[r2SCAN+D3(BJ)-ATM] orthorhombic Ga₄NAs₃ (Amm2, orthorhombic): density of states within about 0.4 eV of the Fermi energy = 0.111 states/eV per atom
[HSE12] hexagonal CaInGe (P6₃/mmc, hexagonal), neutral Ca_{In}, simulation box of 36 atoms: density of states within about 0.4 eV of the Fermi energy = 0.095 states/eV per atom
[DFT-LDA] trigonal InB₂P₂As (P3m1, trigonal): density of states within about 0.4 eV of the Fermi energy = 0.173 states/eV per atom
[BEEF-vdW] tetragonal Ir₂Rh₉Pt (P4/mmm, tetragonal), neutral Hᵢ, simulation box of 48 atoms (remark: doubtful: the result may have an error that comes from the set-up or the analysis): density of states within about 0.4 eV of the Fermi energy = 1.336 states/eV per atom
[r2SCAN+rVV10] Y5SiSe5 (P-1): density of states within about 0.4 eV of the Fermi energy = 0.211 states/eV per atom
[r2SCAN+rVV10] A15 Nb₃Ge, Mn_{Nb}, 1 out of 24: density of states within about 0.4 eV of the Fermi energy = 0.940 states/eV per atom, spin polarization near E_F = -9.45 %, total magnetic moment per cell = 3.48 Bohr magnetons, largest on-site spin moment = 3.295 Bohr magnetons
[DFT (PBEsol)] monoclinic Pt₂SnSb₃ (Pm, monoclinic), neutral V_{Pt} (next to 5 Sb and 1 Sn), simulation box of 24 atoms: density of states within about 0.4 eV of the Fermi energy = 0.378 states/eV per atom
[hybrid DFT (HSE06)] monoclinic La₆As₂P₃S (C2/m, monoclinic), neutral As_{P} (site 2 of 2), simulation box of 36 atoms: density of states within about 0.4 eV of the Fermi energy = 0.184 states/eV per atom
[DFT (PBEsol)] tetragonal ScPd₅As (P4/mmm, tetragonal), Al_{As}, 1 out of 4: density of states within about 0.4 eV of the Fermi energy = 0.192 states/eV per atom
[vdW-DF-cx] triclinic Sr₉LaPd₄In₂ (P1, triclinic), middle impurity pair: density of states within about 0.4 eV of the Fermi energy = 0.635 states/eV per atom
[GAM] orthorhombic Ti₆VRh₅ (Cmmm, orthorhombic): density of states within about 0.4 eV of the Fermi energy = 0.969 states/eV per atom
[hybrid DFT (HSE06)] rhombohedral Sc₄IrNi₂Cu (R3̄m, rhombohedral), Fe_{Ni}, 25% Fe-doped: density of states within about 0.4 eV of the Fermi energy = 0.444 states/eV per atom
[DFT (r2SCAN)] monoclinic Pt₃Cu₂In (C2/m, monoclinic), Pd_{Pt} (next to 6 Cu, 2 In and 4 Pt), 1 out of 18: density of states within about 0.4 eV of the Fermi energy = 0.367 states/eV per atom
[DFT (PBEsol)] monoclinic Mg₃La₄ (P2/m, monoclinic), neutral V_{La} (14-fold site), simulation box of 28 atoms: density of states within about 0.4 eV of the Fermi energy = 1.306 states/eV per atom
[hybrid DFT (HSE06)] trigonal AuCuIn₂Sn₄ (P3m1, trigonal), neutral In_{Sn} (next to 3 Cu), simulation box of 32 atoms: density of states within about 0.4 eV of the Fermi energy = 0.396 states/eV per atom
[MS1] rhombohedral Pt₂PdNi₅ (R3m, rhombohedral), Ag_{Ni} (site 1 of 5), 20% Ag-doped: density of states within about 0.4 eV of the Fermi energy = 0.572 states/eV per atom, spin polarization near E_F = -36.99 %, total magnetic moment per cell = 4.064 Bohr magnetons, largest on-site spin moment = 1.067 Bohr magnetons
[GAM] tetragonal Cu₁₄ZnIn (P4/mmm, tetragonal), neutral V_{Cu} (site 1 of 5), simulation box of 32 atoms: density of states within about 0.4 eV of the Fermi energy = 0.292 states/eV per atom
[r2SCAN+SOC] rhombohedral Sc₄Pt₃Ga (R3̄m, rhombohedral), neutral V_{Pt} (8-fold site), simulation box of 32 atoms: density of states within about 0.4 eV of the Fermi energy = 0.561 states/eV per atom
[DFT (PBEsol)] Hf2TiSi2 (P4/mbm): density of states within about 0.4 eV of the Fermi energy = 0.782 states/eV per atom
[BEEF-vdW] tetragonal Au₃Ag₁₂In (P4/mmm, tetragonal): density of states within about 0.4 eV of the Fermi energy = 0.276 states/eV per atom
[DFT (r2SCAN)] rhombohedral BaSr₃IrS₆ (R3̄c, rhombohedral) (remark: doubtful: the average over energy may be far from the value at the Fermi level itself, and can even change the other way): density of states within about 0.4 eV of the Fermi energy = 0.566 states/eV per atom
[DFT (r2SCAN)] tetragonal Pd₃NiSe₄ (P4₂/m, tetragonal), Cr_{Pd} (site 1 of 2), 1 out of 12 (remark: doubtful: the average over energy may be far from the value at the Fermi level itself, and can even change the other way): density of states within about 0.4 eV of the Fermi energy = 0.519 states/eV per atom, spin polarization near E_F = 5.81 %
[hybrid DFT (HSE06)] WTiMo2Se8 (Imm2), neutral Se vacancy (site 3 of 4), 24-atom cell: density of states within about 0.4 eV of the Fermi energy = 0.203 states/eV per atom
[DFT (r2SCAN)] orthorhombic Au₆InSn₃ (Cmc2₁, orthorhombic), neutral V_{Sn} (5-fold site), simulation box of 40 atoms: density of states within about 0.4 eV of the Fermi energy = 0.356 states/eV per atom